When Ru on the vanadium site (Ru<sub>V</sub>) in A15 V<sub>3</sub>Co (1 out of 24) is calculated with SG4, the density of states within about 0.4 eV of the Fermi level is 1.133 states/eV per atom.
We ran r2SCAN on the (001) tetragonal Fe<sub>2</sub>Pt surface (I4<sub>1</sub>/amd, tetragonal) (5.6 Å thick film) and found that its net magnetic moment is 2.30 μB per atom.
When tetragonal La<sub>4</sub>InSnGe<sub>4</sub> (P4/m, tetragonal) is calculated with WC, the density of states within about 0.4 eV of the Fermi level is 0.473 states/eV per atom.
We ran r2SCAN on Ge substituting for Al in Ti2Rh2CoCuAl2 (P-4m2) (1 in 8) and found that its density of states within about 0.4 eV of the Fermi level is 0.482 states/eV per atom, its spin polarisation near the Fermi level is 31.77 %, its net spin moment of the cell is 5.951 μB and its largest spin moment on one atom is 1.467 μB.